Calculated properties

Formula  Space group  System  Method  Remark  Result  observed
Ti2VCN2  I4/mmm, #139  -  DFT-PBEsol  -  ρ_calc 5.645 g/cm3; mean nearest-neighbour (NN) spacing 2.070 angstrom; unit-cell edge length a 2.944 angstrom; lattice constant c 12.67 angstrom; average of the 6 shortest interatomic distances from the V site 2.093 angstrom  -
MoGe2C3  P3m1, #156  lattice fixed to that of MoSi2C3  PBEsol+DMFT  -  maximum dynamically screened moment of a d shell in the paramagnetic state 0.131 μB; maximum instantaneous local moment of a d shell 1.739 μB; ratio of the quasiparticle effective mass to the band mass 1.117  -
ordered Cs0.5K1.5AuBi  Pm, #6  -  DFT-PBEsol  without LO-TO splitting  maximum zone-center phonon frequency (no LO-TO splitting) 153 cm⁻¹  -
zinc monoxide  P63mc, #186  -  DFT-r2SCAN  -  calculated electronic band gap 1.15 eV  ZnO (phase not stated): band gap 3.2 eV (near room temperature)